When the reaction Ir(cod)(Cp)* → Ir(Cp)* + cod* on Ir(211) (cod: 1,5-cyclooctadiene) is calculated with r2SCAN+rVV10//rev-vdW-DF2 (remark: the same calculation in rev-vdW-DF2 missed its lab check; an adsorbate's ring lies on the surface, and has nearly left its metal; the barrier may be far too high, as the path may not begin at the reactant's lowest pose; only an estimate, as no saddle converged), the forward activation barrier from the adsorbed reactant is 5.01 eV.
We ran r²SCAN on an O atom (bonded to 3 In and 1 Ga; 3.18 Å from the defect) at interstitial H (charge -1; as a hydroxyl; nearest metals In at 2.6 Å, In at 2.7 Å, In at 2.8 Å, Zn at 3.2 Å and In at 3.2 Å) in amorphous In-Ga-Zn-O (In:Ga:Zn = 4:1:1) (remark: not checked against measurements; a learned potential made the glass; it may ionize in a larger cell; metals trap two of the electrons, and in HSE06 such forms are almost never as stable as charge +1; without the cell's charged background, about 0.2 eV higher per unit of positive charge; with the core hole its sign may differ) and found that its initial-state chemical shift of the O 1s binding energy from its mean in the defect-free film is 0.39 eV and its O 1s binding energy shift in the initial-state approximation, relative to the same atom without the defect is 0.05 eV.
We ran LAK on r2SCAN geometries on an In atom (bonded to 5 O; 3.61 Å from the defect) at an O vacancy with one H 3.9 Å away (charge +1; as H on metal; the missing O was bonded to 1 In and 3 Zn; the metals nearest to the vacant site are Zn at 2.0 Å, Zn at 2.1 Å, Zn at 2.4 Å, In at 2.5 Å and In at 3.0 Å) in amorphous In-Ga-Zn-O (In:Ga:Zn = 3:1:1) (remark: such values missed their lab check, which had only other elements; a learned potential made the glass) and found that its ¹¹⁵In quadrupolar coupling constant C_Q is 233 MHz.
We ran LAK on r2SCAN geometries on the P-4m2 phase of GaAlAs2 in which zinc substitutes for 12.5% of the gallium atoms (1.4×10²¹ dopants per cm³) (non-SOC calculation, ordered alloy host at its undoped r2SCAN lattice constants, periodic neutral impurity array) (remark: not checked against measurements) and found that its conduction band energy at the Γ point with respect to the CBM in the pristine host is 0.142 eV, its shift of the Γ-point conduction band valley relative to EC after doping is 0.001 eV, its conduction valley energy at k = 0.94·M (from Γ) relative to the CBM in the undoped host is 0.247 eV and its variation with doping of Ec − E_CBM for the valley at 0.94 of the way from Γ to M is -0.043 eV.
We ran harmonic transition-state theory on r2SCAN+rVV10//rev-vdW-DF2 on the reaction Al(C2H5)3* → Al(C2H5)2* + C2H5* on Al-terminated Al3Ti(110) precovered with 2.9 N(CH3)2 per nm² (slab area 1.4 × 10⁻¹⁴ cm² per cell) (remark: the same calculation in rev-vdW-DF2 missed its lab check on clean surfaces' barriers; it may split as it lands; may be too fast, as any rise to the separated fragments isn't counted) and found that its log10(k1/s⁻¹), forward step, T = 200 °C is 8.0, its log10(k1/s⁻¹), forward step, T = 300 °C is 8.6 and its log10(k1/s⁻¹), forward step, T = 400 °C is 8.9.
When the 14 O atoms (those within 4 Å of the defect) at an O vacancy holding two H (charge 0; as two H on metals; the missing O was bonded to 3 In and 1 Zn; nearest metals Zn at 2.3 Å, In at 2.3 Å, In at 2.4 Å, In at 2.5 Å and In at 3.0 Å) in amorphous In-Ga-Zn-O (In:Ga:Zn = 1:3:6) is calculated with r²SCAN (remark: not checked against measurements; a learned potential made the glass), the initial-state contribution to the mean oxygen 1s binding-energy shift from the same atoms in the absence of the defect is 0.00 eV.
When a gain peak (mostly the umbrella of CH3 bonded to N) in the infrared difference spectrum (after less before, reacting groups only, field normal to the surface, 20 cm-1 line width) of the step SiMe3(NMe2) → SiMe3* + NMe2* on bare (110)-oriented Cu (computational cell 1.1 nm² in area) is calculated with r2SCAN+rVV10 (remark: such values missed their lab check in r2SCAN+rVV10; the product may have lower forms), the harm. freq. is 1425 cm-1.
We ran B3LYP-D4/C-PCM with no outer waters on the [Sn(NH2OH)(OH)(H2O)2]⁺ cation in water (distorted seesaw, singlet, ligand bound by 1 O on N, protonated at amine N; ligand, in any protonation state: hydroxylamine) and found that its bond distance d(O–H) for the H with the most positive atomic charge is 0.972 Å, its E_ZPE is 272.1 kJ/mol and its coordination number of Sn is 4.
We ran LDA on a bilayer of HfSSe (S-Hf-Se from the bottom) on HfSSe (Se-Hf-S from the bottom) sliding from AcB CaB to AcB AbC stacking (stacking order: bottom → top, anions: uppercase) (remark: the same calculation in r2SCAN+rVV10 missed its lab check) and found that its shear domain wall width (Frenkel-Kontorova model) is 4.92 nm.
When Al(C2H5)3 on Al/Ru-terminated RuAl(110) is calculated with detailed balance with unit sticking on optB88-vdW//rev-vdW-DF2 (remark: the same calculation in rev-vdW-DF2 missed its lab check on binding energies), the log10 of the desorption rate constant in s⁻¹ at 200 °C is -4.9, the log10 of the desorption rate constant in s⁻¹ at 300 °C is -0.6 and the log10 of the desorption rate constant in s⁻¹ at 400 °C is 2.4.
We ran PBEsol on r2SCAN geometries on Mo interstitial migration in Pd2Si (P-62m) (remark: not checked against measurements; a lower, disordered structure isn't counted; the whole cell distorts, so it may depend on the cell's size) and found that its in-plane migration barrier, (001) plane is 2.01 eV and its formation energy of the highest transition state for Mo migration, referenced to bulk Mo is 4.47 eV.
When a Si–Sn defect pair (Si_Hf–Sn_Hf) in monoclinic HfO2 (most stable geometry for each charge state) is calculated with HSE06 (remark: not checked against measurements), the formation energy relative to the unstrained crystal at -1.5% hydrostatic volume strain, charge -2, Fermi energy at the valence band edge is 266 meV, the formation energy relative to the unstrained crystal at +1.5% hydrostatic volume strain, charge -2, Fermi energy at the valence band edge is -246 meV, the E_form(ε_biax = -2%) − E_form(ε_biax = 0), (001) plane, q = -2, EF = EV is 387 meV, the E_form(ε_biax = +2%) − E_form(ε_biax = 0), (001) plane, q = -2, EF = EV is -483 meV, the change in defect formation energy at -1% strain under uniaxial stress along [100], charge state -2, Fermi level at the VBM is 214 meV and the change in defect formation energy at +1% strain under uniaxial stress along [100], charge state -2, Fermi level at the VBM is -226 meV.
When the pre-reaction complex of the gas-phase protolysis Ti(OH)2Br2 + H2O → Ti(OH)3Br + HBr (spin multiplicity 1) is calculated with ωB97X-D3(BJ), the length of the Ti–Br bond that is cleaved in the reaction is 2.41 Å, the MBO of the Ti–Br bond that breaks in the reaction is 0.94, the length of the H–O bond that is cleaved in the reaction is 0.97 Å, the MBO of the H–O bond that breaks in the reaction is 0.95, the Ti-O bond distance (bond that forms during the reaction) is 2.34 Å and the MBO of the Ti–O bond that forms in the reaction is 0.31.
We ran HSE06 on interstitial O near the interface of HfO2 on GaN(0001) (3.3 Å into the GaN from interface 1, the Ga face, (0001), of GaN against HfO2, bonded to 4 Ga at charge +2, bonded to 2 Ga + 1 N at charge 0, Fermi level at the VBM of GaN, against O2 molecules) (remark: one site in one model; includes a wider rearrangement of the stack; the defect moves or rebonds away from this site; not checked against measurements) and found that its formation energy (q = +2) is -1.11 eV and its formation energy (q = +1) is 0.30 eV.
We ran HSE06 ΔSCF on r2SCAN+rVV10 geometries on a surface Zn atom (bonded to F, and to C of the adsorbate; 0.4 Å above the adsorbate-free surface's top heavy atom) beside reacted GaMe3 (split into C2H6Ga (on F and O) and CH3 (on Zn)) on ZnO(10-10) (wurtzite), fluorinated, 11.9 F per square nanometre (adsorption density 0.75 nm⁻²) (remark: its lab check passed, but had no case like this; the surface is metastable, as it has a lower form; its calibration, in a metal, may not carry over; other products may be lower) and found that its binding energy Eb of the zinc 2p3/2 level with respect to the vacuum level of the surface without adsorbates (calibrated to one measured line) is 1029.41 eV.
When the bimolecular surface step Co(tmeda)(C2H5)Cl* + H* → Co(tmeda)Cl* + C2H6* on Co(0001) (tmeda: tetramethylethylenediamine) is calculated with harmonic transition-state theory on r2SCAN+rVV10//rev-vdW-DF2 (remark: the same calculation in rev-vdW-DF2 missed its lab check on barriers; a pose with a barely broken bond is lower; its magnetic state may differ from rev-vdW-DF2's; the barrier may be far too high, as the path may not begin at the reactant's lowest pose; further bonds break past the saddle), the log10 of the reverse rate constant in s⁻¹ at 300 °C, per site at unit coverages is -8.1.
We ran r2SCAN+rVV10 on the band of the N-H stretch of NH bonded to Hf and Si (one mode per cell) at the reacting site after the step N-H* + N-HfCl3* → (N)2HfCl2* + HCl (earlier: HfCl4 binds at N-H and loses Cl as HCl) on β-Si3N4(0001) with 6.0 NH2 and 6.0 NH per nm² (1.5 nm² cell) (remark: not checked against measurements; the product may have lower forms) and found that its infrared band strength per cell for out-of-plane polarisation is 0.2 km/mol.
We ran HSE06 (relaxed in HSE06) on O_i in amorphous InGaZnO4 with a low mass density of 5.53 g/cm³ (remark: a learned potential made the glass; not checked against measurements, and a related check on crystals missed) and found that its SD of the (0/-1) CTL over sites is 0.34 eV, its SD of the (-1/-2) CTL over sites is 0.21 eV, its site-to-site standard deviation of the charge transition level ε(0/-2) relative to the VBM is 0.28 eV, its site-to-site standard deviation of the charge transition level ε(0/-1) relative to the VBM is 0.38 eV and its site-to-site standard deviation of the charge transition level ε(-1/-2) relative to the VBM is 0.25 eV.
We ran r²SCAN on a Ga atom (bonded to 5 O; 3.06 Å from the defect) at interstitial H (charge +1; as a hydroxyl; nearest metals Ga at 2.3 Å, Ga at 2.3 Å, Ga at 2.5 Å, Ga at 2.5 Å and Ga at 3.1 Å) in Ga2O3 in the amorphous state (remark: not checked against measurements; a learned potential made the glass; without the cell's charged background, about 0.2 eV higher per unit of positive charge; with the core hole its sign may differ) and found that its initial-state chemical shift of the Ga 1s binding energy from its mean in the defect-free film is -0.20 eV and its Ga 1s binding energy shift in the initial-state approximation, relative to the same atom without the defect is 0.03 eV.
We ran DD-PBE0 on HSE06 geometries on a Mg–W defect pair (Mg_Hf–W_Hf) in ordered Hf0.5Zr0.5O2 (Pc) (polar orthorhombic phase, Hf and Zr in alternate (001) planes, charge +1, spin 1/2, about C1 symmetry, nucleus: Mg with 6 O at 2.03 to 2.38 Å, part of the defect, 2.1 Å from the atom with the most spin) and found that its ²⁵Mg quadrupolar coupling constant CQ is 4.35 MHz and its atomic spin population (Voronoi partitioning) is -0.004 electrons.
When a tetragonal P4mm KNbO3(001) slab between two VN(001) contacts held at the same potential (16 cation planes thick, ending in NbO2 below and KO above, rock-salt VN strained to fit the film, started as one domain, polarized away from the top interface) is calculated with r2SCAN+rVV10 (remark: not checked against measurements; sensitive to the k-mesh; carriers spilled into the film in r2SCAN+rVV10, so barriers and fields reflect a pinned band edge, not the interface), the through-thickness electric field in the film (positive along P, negative against it) is 0.7 MV/cm.
We ran r²SCAN on an added boron atom in amorphous TaN (average over structural models, each at its lowest-energy site) (remark: a most stable site has a host atom moved to another place, and a lower one may have been missed; a learned potential made the glass) and found that its boron–host closest-approach distance is 2.17 Å and its coordination number of B is 6.
When Fe on C's site in Si2CN4 (Aea2) is calculated with HSE06 (remark: this method missed its lab check on levels), the full width at half maximum of the emission band at 300 K for hole capture at charge -1 is 0.66 eV.
When BP (F-43m) with Si on 6.25% of the P sites (2.7×10²¹ cm⁻³) (periodic array of neutral dopants, at the undoped r2SCAN lattice, no spin-orbit coupling) is calculated with TASK on r2SCAN geometries (remark: not checked against measurements), the EF depth below EV (undoped host in the RBA, same hole density p) is 0.623 eV and the DOS(EF) of the pristine host under equivalent rigid-band hole doping is 7e+21 per eV per cm³.
When an Y atom dissolved interstitially in amorphous SiOCN with 11% H content (q = +1, EF = Eg/2 above the VBM, average of the lowest-energy sites of all cells) is calculated with r2SCAN+rVV10 on r2SCAN geometries (remark: not checked against measurements; the glass is a bond-switching model), the E_sol (ref. bulk Y) is -1.57 eV and the E_sol (ref. free Y atom) is -5.90 eV.
When an O atom (bonded to 2 In and 1 Zn; 3.08 Å from the defect) at an O vacancy holding two H (charge 0; as two H on metals; the missing O was bonded to 4 In; nearest metals In at 1.7 Å, In at 2.4 Å, In at 2.4 Å, In at 2.8 Å and Zn at 3.7 Å) in In-Zn-O in the amorphous phase (In:Zn at. ratio 2:1) is calculated with HSE06 on r2SCAN geometries (remark: such values missed their lab check; a learned potential made the glass; includes a lasting rearrangement of the glass), the ¹⁷O NMR quadrupolar coupling parameter C_Q is 4.85 MHz.
We ran r2SCAN+rVV10 on the reaction O-H* + SiH3(NsBu2) → O-SiH2(NsBu2)* + H2 (first ligand exchange; NsBu2 = di-sec-butylamido) on (101) surface of α-cristobalite SiO2 with 4.9 Q³ silanols per nm² (simulation box cross-sectional area: 1.63 nm2) and found that its final-state Si–O bond length (new bond) is 1.65 Å.
We ran ωB97M-V//ωB97X-D3(BJ) on the pre-reaction complex of the gas-phase protolysis Mo(NH2)F5 + NH3 → Mo(NH2)2F4 + HF (spin multiplicity 1) (remark: not checked against measurements) and found that its ΔH_298 with respect to the isolated reactants is -68.2 kJ/mol.
We ran LAK on r2SCAN geometries on an O atom (bonded to 3 In and 1 Ga at 2.00 to 2.18 Å) in In-Ga-O in the amorphous phase (In:Ga at. ratio 2:1) (melt-quench model no. 7, without defects) (remark: such values missed their lab check; a learned potential made the glass) and found that its ¹⁷O NMR quadrupolar coupling parameter C_Q is -0.94 MHz.
We ran PBEsol ΔSCF on r2SCAN geometries on Ca on Ga's site next to P on N's site in wurtzite GaN (P63mc) (charge +1, atom: Ca with 3 N at 2.22 to 2.25 Å and 1 P at 2.64 Å, part of the defect) (remark: such values missed their lab check, which had only other elements) and found that its Ca 2p XPS chemical shift vs. Ca on the Ga site (q = -1) is 1.28 eV.
We ran harmonic transition-state theory on r2SCAN+rVV10//rev-vdW-DF2 on (CH3)3CNH2* → CH3C(CH2)(CH3)NH2* + H* on Mo(110) precovered with 8.0 Cl/nm² (slab area 1.12 × 10⁻¹⁴ cm² per cell) (remark: the same calculation in rev-vdW-DF2 missed its lab check on clean surfaces' barriers; the barrier may be too high, as the path starts above the reactants' lowest state; may be too fast, as any rise to the separated fragments isn't counted) and found that its log10 of the probability of reaction per impinging gas molecule at 300 °C, provided the layer does not block it is -13.4.
When Os migration by the vacancy mechanism in RhAl (Pm-3m) (starting from Os on Al's site and a vacancy of Al, whose lowest pair has Os moved to Rh's site) is calculated with r²SCAN (remark: not checked against measurements; an upper bound; activation energies built on it missed their lab check), the Em (3D) is 2.45 eV and the highest saddle-point energy for solute jumps, relative to the most stable solute–vacancy pair is 2.35 eV.